DFT results

According to PBEsol, the (11-20) V4C2PS surface [P-6m2] (film thickness 7.6 Å) has a computed VBM–CBM gap of 0.00 eV.